Simulation summary

## osmium monosilicide (OsSi) (space group Pm-3m), freestanding 0.42 nm (111) film, 5-atomic-layer slab, Si termination on both surfaces, 300 K, current ∥ [1-21]
PBEsol on rescaled r²SCAN geometries results
remark: not checked against measurements
conductance per unit width in the ballistic limit: 4.86 G₀/nm
area-specific ballistic conductance G_bal/A: 0.888 ×10¹⁵ S/m²
ballistic G/A as a fraction of the bulk value: 1.86
conductivity ratio σ/σ_bulk assuming equal, constant relaxation times: 1.01

## ditantalum silicide (Ta2Si) (space group I4/mcm), freestanding 0.72 nm (100) film, 7-atomic-layer slab, Si termination on both surfaces, 300 K, current ∥ [010]
RPBE on rescaled r²SCAN geometries results
remark: not checked against measurements
conductance per unit width in the ballistic limit: 4.28 G₀/nm
area-specific ballistic conductance G_bal/A: 0.456 ×10¹⁵ S/m²
ballistic G/A as a fraction of the bulk value: 1.14
conductivity ratio σ/σ_bulk assuming equal, constant relaxation times: 1.05

## Os (space group P63/mmc), free-standing 1.08 nm thick (0001) film, 5 atomic layers, with 7.7 O atoms/nm² adsorbed in an ordered layer on the top face, 300 K, current along [11-20]
PBEsol + non-self-consistent spin-orbit coupling on rescaled r²SCAN geometries results
remark: not checked against measurements
ballistic conductance per width G/W at -0.2 eV relative to the Fermi level: 13.1 G₀/nm
ballistic conductance per width G/W at -0.1 eV relative to the Fermi level: 13.8 G₀/nm
ballistic conductance per width G/W at +0.1 eV relative to the Fermi level: 14.7 G₀/nm
ballistic conductance per width G/W at +0.2 eV relative to the Fermi level: 15.4 G₀/nm

## niobium arsenide (NbAs) (space group I41md), freestanding 1.13 nm (112) film, 10 atomic layers thick, different top and bottom surfaces, ordered adsorption of H (3.2 atoms/nm²) on the Nb-terminated top only, conduction along [1-10] at 300 K
RPBE on rescaled r²SCAN geometries results
remark: not checked against measurements; functionals differ widely on its moments; a lower magnetic state may have been missed
conductance per unit width in the ballistic limit: 2.14 G₀/nm
area-specific ballistic conductance G_bal/A: 0.145 ×10¹⁵ S/m²
ballistic G/A as a fraction of the bulk value: 2.41
conductivity ratio σ/σ_bulk assuming equal, constant relaxation times: 0.612
percentage of ballistic conductance carried by majority-spin electrons: 57 %
ballistic conductance ratio G/G_clean (same crystallographic direction): 1.10

## zirconium disilicide (ZrSi2) (space group Cmcm), freestanding 1.91 nm (110) film, 32 atomic planes thick, silicon outermost on each side, initially 0.37 Å from the silicon plane beneath, conduction along [001] at 300 K
RPBE on rescaled r²SCAN geometries results
remark: not checked against measurements
conductance per unit width in the ballistic limit: 5.59 G₀/nm
area-specific ballistic conductance G_bal/A: 0.226 ×10¹⁵ S/m²
ballistic G/A as a fraction of the bulk value: 0.592
conductivity ratio σ/σ_bulk assuming equal, constant relaxation times: 0.316

## titanium (Ti) (space group P63/mmc), freestanding 1.39 nm (0001) film, 6-atomic-layer film with current flowing along [1-100] at 300 K
DFT-r2SCAN results
remark: not checked against measurements; magnetic here, unlike the bulk, perhaps spuriously; functionals differ widely on its moments
ballistic conductance per width G/W at -0.2 eV relative to the Fermi level: 7.92 G₀/nm
ballistic conductance per width G/W at -0.1 eV relative to the Fermi level: 8.81 G₀/nm
ballistic conductance per width G/W at +0.1 eV relative to the Fermi level: 11.6 G₀/nm
ballistic conductance per width G/W at +0.2 eV relative to the Fermi level: 15.4 G₀/nm

## NiSi (space group Pnma), free-standing 1.11 nm thick (001) film, 16 atomic layers, both faces Si-terminated and cut 0.59 Å above the next Ni layer, with 5.9 N atoms/nm² adsorbed in an ordered layer on the top face, 300 K, current along [100]
RPBE on rescaled r²SCAN geometries results
remark: not checked against measurements
conductance per unit width in the ballistic limit: 6.22 G₀/nm
area-specific ballistic conductance G_bal/A: 0.426 ×10¹⁵ S/m²
ballistic G/A as a fraction of the bulk value: 0.668
conductivity ratio σ/σ_bulk assuming equal, constant relaxation times: 0.385
ballistic conductance ratio G/G_clean (same crystallographic direction): 1.02

## platinum dialuminide (PtAl2) (space group Fm-3m), freestanding 1.25 nm (110) film, 6-atomic-layer film with current flowing along [001] at 300 K
PBEsol + non-self-consistent spin-orbit coupling on rescaled r²SCAN geometries results
remark: not checked against measurements
ballistic conductance per width G/W at -0.2 eV relative to the Fermi level: 8.73 G₀/nm
ballistic conductance per width G/W at -0.1 eV relative to the Fermi level: 9.29 G₀/nm
ballistic conductance per width G/W at +0.1 eV relative to the Fermi level: 10.4 G₀/nm
ballistic conductance per width G/W at +0.2 eV relative to the Fermi level: 9.57 G₀/nm

## copper (Cu) (space group Fm-3m), freestanding 3.1 nm (111) film, 15 atomic layers thick, top surface covered by an ordered oxygen overlayer at 9 atoms nm⁻², T = 300 K, current ∥ [10-1]
PBEsol on rescaled r²SCAN geometries results
remark: not checked against measurements; functionals differ widely on its moments
ballistic conductance per width G/W at -0.2 eV relative to the Fermi level: 33.2 G₀/nm
ballistic conductance per width G/W at -0.1 eV relative to the Fermi level: 33.5 G₀/nm
ballistic conductance per width G/W at +0.1 eV relative to the Fermi level: 33.7 G₀/nm
ballistic conductance per width G/W at +0.2 eV relative to the Fermi level: 33.1 G₀/nm

## trimolybdenum silicide (Mo3Si) (space group Pm-3n), freestanding 0.18 nm (100) film, 1 atomic layer, both faces Mo/Si-terminated, T = 300 K, current along the more conductive in-plane <100> axis
RPBE on rescaled r²SCAN geometries results
remark: not checked against measurements; partly reconstructed from the ideal cut; functionals differ widely on its moments; very sensitive to the Fermi level
conductance per unit width in the ballistic limit: 0.515 G₀/nm
area-specific ballistic conductance G_bal/A: 0.216 ×10¹⁵ S/m²
ballistic G/A as a fraction of the bulk value: 0.269
conductivity ratio σ/σ_bulk assuming equal, constant relaxation times: 0.252
ballistic conductance fraction max(G↑, G↓)/(G↑ + G↓): 50 %

## molybdenum disilicide (MoSi2) (space group I4/mmm), freestanding 1.19 nm (101) film, 12-atomic-layer slab, both surfaces Si-terminated, unrelaxed spacing of 0.99 Å to the subsurface Mo layer, ordered Cl adlayer (7.4 atoms/nm²) on the top surface, T = 300 K, transport along [010]
DFT-r2SCAN results
remark: not checked against measurements; the adsorbed atoms are so close that they probably repel and overlap
ballistic conductance per width G/W at -0.2 eV relative to the Fermi level: 5.61 G₀/nm
ballistic conductance per width G/W at -0.1 eV relative to the Fermi level: 4.89 G₀/nm
ballistic conductance per width G/W at +0.1 eV relative to the Fermi level: 4.00 G₀/nm
ballistic conductance per width G/W at +0.2 eV relative to the Fermi level: 3.59 G₀/nm

## copper dialuminide (CuAl2) (space group I4/mcm), freestanding 1.1 nm (100) film, 11-layer slab, Al-terminated on both sides, outermost Al–Al interlayer spacing 1.09 Å before relaxation, ordered N adlayer on the top surface at 3.5 atoms/nm², transport along [010] at 300 K
PBEsol on rescaled r²SCAN geometries results
remark: not checked against measurements; partly reconstructed from the ideal cut
conductance per unit width in the ballistic limit: 8.94 G₀/nm
area-specific ballistic conductance G_bal/A: 0.629 ×10¹⁵ S/m²
ballistic G/A as a fraction of the bulk value: 0.659
conductivity ratio σ/σ_bulk assuming equal, constant relaxation times: 0.351
ballistic conductance ratio G/G_clean (same crystallographic direction): 0.704

## cobalt monosilicide (CoSi) (space group P213), freestanding 0.62 nm (110) film, N = 12 layers, Si-terminated both sides, cleaved 0.58 Å above the next mixed Co/Si layer, N coverage 3.7 atoms/nm² (ordered, top face only), T = 300 K, current ∥ [001]
DFT-r2SCAN results
remark: not checked against measurements; magnetic here, unlike the bulk, perhaps spuriously; functionals differ widely on its moments; the adsorbed layer is unstable against desorbing as molecules
conductance per unit width in the ballistic limit: 1.29 G₀/nm
area-specific ballistic conductance G_bal/A: 0.161 ×10¹⁵ S/m²
ballistic G/A as a fraction of the bulk value: 2.46
conductivity ratio σ/σ_bulk assuming equal, constant relaxation times: 3.26
percentage of ballistic conductance carried by majority-spin electrons: 94 %
ballistic conductance ratio G/G_clean (same crystallographic direction): 0.732

## ditantalum nitride (Ta2N) (space group P-3m1), freestanding 1.96 nm (0001) film, atomic layers: 12, termination: Ta on N (both faces), unrelaxed first interlayer spacing: 1.26 Å, temperature: 300 K, current direction: [11-20]
DFT-r2SCAN results
remark: not checked against measurements
ballistic conductance per width G/W at -0.2 eV relative to the Fermi level: 12.8 G₀/nm
ballistic conductance per width G/W at -0.1 eV relative to the Fermi level: 14.5 G₀/nm
ballistic conductance per width G/W at +0.1 eV relative to the Fermi level: 14.8 G₀/nm
ballistic conductance per width G/W at +0.2 eV relative to the Fermi level: 15.1 G₀/nm

## ruthenium aluminide (RuAl) (space group Pm-3m), freestanding 1.12 nm (111) film, 13 atomic layers thick, Al-terminated top and bottom, top side covered with 6.5 ordered O adatoms per nm², current in the [1-21] direction at 300 K
DFT-r2SCAN results
remark: not checked against measurements
ballistic conductance per width G/W at -0.2 eV relative to the Fermi level: 9.90 G₀/nm
ballistic conductance per width G/W at -0.1 eV relative to the Fermi level: 9.37 G₀/nm
ballistic conductance per width G/W at +0.1 eV relative to the Fermi level: 6.18 G₀/nm
ballistic conductance per width G/W at +0.2 eV relative to the Fermi level: 6.14 G₀/nm

## Pd2Al3 (space group P-3m1), freestanding 1.17 nm (10-10) film, 10-atomic-layer slab, Al termination on both surfaces, 300 K, current ∥ [1-210]
PBEsol on rescaled r²SCAN geometries results
remark: not checked against measurements
ballistic conductance per width G/W at -0.2 eV relative to the Fermi level: 7.08 G₀/nm
ballistic conductance per width G/W at -0.1 eV relative to the Fermi level: 7.26 G₀/nm
ballistic conductance per width G/W at +0.1 eV relative to the Fermi level: 6.95 G₀/nm
ballistic conductance per width G/W at +0.2 eV relative to the Fermi level: 8.13 G₀/nm

## cobalt (Co) (space group Fm-3m), freestanding 2.94 nm (100) film, 17-atomic-layer film with current flowing along [011] at 300 K
r²SCAN on rescaled PBEsol geometries results
remark: not checked against measurements; a lower magnetic state may have been missed
conductance per unit width in the ballistic limit: 47.6 G₀/nm
area-specific ballistic conductance G_bal/A: 1.23 ×10¹⁵ S/m²
ballistic G/A as a fraction of the bulk value: 0.950
conductivity ratio σ/σ_bulk assuming equal, constant relaxation times: 0.905
percentage of ballistic conductance carried by majority-spin electrons: 46 %

## TaC (space group Fm-3m), free-standing 1.11 nm thick (110) film, 7 atomic layers, 300 K, current along [001]
PBEsol + non-self-consistent spin-orbit coupling on rescaled r²SCAN geometries results
remark: not checked against measurements
ballistic conductance per width G/W at -0.2 eV relative to the Fermi level: 10.2 G₀/nm
ballistic conductance per width G/W at -0.1 eV relative to the Fermi level: 9.85 G₀/nm
ballistic conductance per width G/W at +0.1 eV relative to the Fermi level: 10.5 G₀/nm
ballistic conductance per width G/W at +0.2 eV relative to the Fermi level: 10.7 G₀/nm

## platinum (Pt) (space group Fm-3m), freestanding 1.13 nm (111) film, 5 atomic layers thick, top surface covered by an ordered chlorine overlayer at 7.5 atoms nm⁻², T = 300 K, current ∥ [10-1]
r²SCAN on rescaled PBEsol geometries results
remark: not checked against measurements; the adsorbed atoms are so close that they probably repel and overlap
ballistic conductance per width G/W at -0.2 eV relative to the Fermi level: 20.9 G₀/nm
ballistic conductance per width G/W at -0.1 eV relative to the Fermi level: 21.6 G₀/nm
ballistic conductance per width G/W at +0.1 eV relative to the Fermi level: 16.9 G₀/nm
ballistic conductance per width G/W at +0.2 eV relative to the Fermi level: 14.7 G₀/nm

## Al3Hf (space group I4/mmm), freestanding 2.35 nm (112) film, TiAl3-type structure, 10 atomic layers, 300 K, conduction along [11-1]
DFT-r2SCAN results
remark: not checked against measurements
conductance per unit width in the ballistic limit: 10.1 G₀/nm
area-specific ballistic conductance G_bal/A: 0.334 ×10¹⁵ S/m²
ballistic G/A as a fraction of the bulk value: 0.690
conductivity ratio σ/σ_bulk assuming equal, constant relaxation times: 0.413

## rhenium (Re) (space group P63/mmc), freestanding 1.05 nm (10-11) film, 10-atomic-layer slab, Re termination on both sides, each cut 0.35 Å above the adjacent layer, 300 K, current ∥ [1-210]
RPBE on rescaled r²SCAN geometries results
remark: not checked against measurements
ballistic conductance per width G/W at -0.2 eV relative to the Fermi level: 15.8 G₀/nm
ballistic conductance per width G/W at -0.1 eV relative to the Fermi level: 15.7 G₀/nm
ballistic conductance per width G/W at +0.1 eV relative to the Fermi level: 15.3 G₀/nm
ballistic conductance per width G/W at +0.2 eV relative to the Fermi level: 16.5 G₀/nm

## Ru2Si (space group Pnma), freestanding 0.7 nm (100) film, atomic layers: 16, termination: Ru on Si (both faces), unrelaxed first interlayer spacing: 0.18 Å, temperature: 300 K, current direction: [010]
PBEsol + non-self-consistent spin-orbit coupling on rescaled r²SCAN geometries results
remark: not checked against measurements; functionals differ widely on its moments
conductance per unit width in the ballistic limit: 6.92 G₀/nm
area-specific ballistic conductance G_bal/A: 0.766 ×10¹⁵ S/m²
ballistic G/A as a fraction of the bulk value: 1.05
conductivity ratio σ/σ_bulk assuming equal, constant relaxation times: 0.760

## iridium (Ir) (space group Fm-3m), freestanding 3.11 nm (111) film, 14 atomic layers thick, top surface covered by an ordered nitrogen overlayer at 7.8 atoms nm⁻², T = 300 K, current ∥ [1-21]
PBEsol + non-self-consistent spin-orbit coupling on rescaled r²SCAN geometries results
remark: not checked against measurements
ballistic conductance per width G/W at -0.2 eV relative to the Fermi level: 56.1 G₀/nm
ballistic conductance per width G/W at -0.1 eV relative to the Fermi level: 56.9 G₀/nm
ballistic conductance per width G/W at +0.1 eV relative to the Fermi level: 55.5 G₀/nm
ballistic conductance per width G/W at +0.2 eV relative to the Fermi level: 54.4 G₀/nm

## Cu2Al3 (space group P-3m1), free-standing 1.43 nm thick (11-20) film, 7 atomic layers, 300 K, current along [1-100]
PBEsol on rescaled r²SCAN geometries results
remark: not checked against measurements
ballistic conductance per width G/W at -0.2 eV relative to the Fermi level: 10.8 G₀/nm
ballistic conductance per width G/W at -0.1 eV relative to the Fermi level: 9.96 G₀/nm
ballistic conductance per width G/W at +0.1 eV relative to the Fermi level: 9.28 G₀/nm
ballistic conductance per width G/W at +0.2 eV relative to the Fermi level: 9.68 G₀/nm

## hafnium nitride (HfN) (space group Fm-3m), freestanding 2.93 nm (100) film, 13-atomic-layer film with current flowing along [011] at 300 K
DFT-r2SCAN results
remark: not checked against measurements
ballistic conductance per width G/W at -0.2 eV relative to the Fermi level: 35.5 G₀/nm
ballistic conductance per width G/W at -0.1 eV relative to the Fermi level: 37.4 G₀/nm
ballistic conductance per width G/W at +0.1 eV relative to the Fermi level: 38.5 G₀/nm
ballistic conductance per width G/W at +0.2 eV relative to the Fermi level: 39.6 G₀/nm

## Nb3Al (space group Pm-3n), free-standing 1.24 nm thick (100) film, 9 atomic layers, both faces Al/Nb-terminated, 300 K, current along the more conductive in-plane <100> axis
PBEsol + non-self-consistent spin-orbit coupling on rescaled r²SCAN geometries results
remark: not checked against measurements; functionals differ widely on its moments
ballistic conductance per width G/W at -0.2 eV relative to the Fermi level: 8.12 G₀/nm
ballistic conductance per width G/W at -0.1 eV relative to the Fermi level: 8.40 G₀/nm
ballistic conductance per width G/W at +0.1 eV relative to the Fermi level: 7.86 G₀/nm
ballistic conductance per width G/W at +0.2 eV relative to the Fermi level: 8.43 G₀/nm

## Ru2Al3 (space group I4/mmm), freestanding 0.44 nm (110) film, 2-atomic-layer film with current flowing along [1-1-1] at 300 K
PBEsol + non-self-consistent spin-orbit coupling on rescaled r²SCAN geometries results
remark: not checked against measurements; functionals differ widely on its moments
ballistic conductance per width G/W at -0.2 eV relative to the Fermi level: 4.50 G₀/nm
ballistic conductance per width G/W at -0.1 eV relative to the Fermi level: 3.83 G₀/nm
ballistic conductance per width G/W at +0.1 eV relative to the Fermi level: 2.86 G₀/nm
ballistic conductance per width G/W at +0.2 eV relative to the Fermi level: 3.30 G₀/nm

## palladium monosilicide (PdSi) (space group Pnma), freestanding 1.21 nm (010) film, 7-atomic-layer film with current flowing along [100] at 300 K
PBEsol on rescaled r²SCAN geometries results
remark: not checked against measurements
ballistic conductance per width G/W at -0.2 eV relative to the Fermi level: 6.93 G₀/nm
ballistic conductance per width G/W at -0.1 eV relative to the Fermi level: 8.32 G₀/nm
ballistic conductance per width G/W at +0.1 eV relative to the Fermi level: 8.00 G₀/nm
ballistic conductance per width G/W at +0.2 eV relative to the Fermi level: 7.92 G₀/nm

## tungsten disilicide (WSi2) (space group I4/mmm), freestanding 1.14 nm (110) film, 5 atomic layers thick, top surface covered by an ordered chlorine overlayer at 5.6 atoms nm⁻², T = 300 K, current ∥ [1-1-1]
PBEsol on rescaled r²SCAN geometries results
remark: not checked against measurements
conductance per unit width in the ballistic limit: 7.30 G₀/nm
area-specific ballistic conductance G_bal/A: 0.498 ×10¹⁵ S/m²
ballistic G/A as a fraction of the bulk value: 2.97
conductivity ratio σ/σ_bulk assuming equal, constant relaxation times: 1.40
ballistic conductance ratio G/G_clean (same crystallographic direction): 1.11

## tungsten carbide (WC) (space group P-6m2), freestanding 1.28 nm (0001) film, 9 atomic layers thick, W-terminated top and bottom, top side covered with 6.8 ordered Cl adatoms per nm², current in the [1-100] direction at 300 K
RPBE on rescaled r²SCAN geometries results
remark: not checked against measurements; the adsorbed atoms are so close that they probably repel and overlap
conductance per unit width in the ballistic limit: 5.98 G₀/nm
area-specific ballistic conductance G_bal/A: 0.360 ×10¹⁵ S/m²
ballistic G/A as a fraction of the bulk value: 1.31
conductivity ratio σ/σ_bulk assuming equal, constant relaxation times: 1.06
ballistic conductance ratio G/G_clean (same crystallographic direction): 0.899

## ScAl (space group Pm-3m), freestanding 0.72 nm (110) film, 3-atomic-layer film with current flowing along [001] at 300 K
RPBE on rescaled r²SCAN geometries results
remark: not checked against measurements
conductance per unit width in the ballistic limit: 6.33 G₀/nm
area-specific ballistic conductance G_bal/A: 0.678 ×10¹⁵ S/m²
ballistic G/A as a fraction of the bulk value: 1.79
conductivity ratio σ/σ_bulk assuming equal, constant relaxation times: 1.35

## niobium (Nb) (space group Im-3m), freestanding 1.17 nm (110) film, 5 atomic layers thick, top surface covered by an ordered nitrogen overlayer at 6.4 atoms nm⁻², T = 300 K, current ∥ [1-1-1]
DFT-r2SCAN results
remark: not checked against measurements; magnetic here, unlike the bulk, perhaps spuriously; functionals differ widely on its moments
conductance per unit width in the ballistic limit: 14.4 G₀/nm
area-specific ballistic conductance G_bal/A: 0.953 ×10¹⁵ S/m²
ballistic G/A as a fraction of the bulk value: 0.515
conductivity ratio σ/σ_bulk assuming equal, constant relaxation times: 0.340
percentage of ballistic conductance carried by majority-spin electrons: 52 %
ballistic conductance ratio G/G_clean (same crystallographic direction): 0.700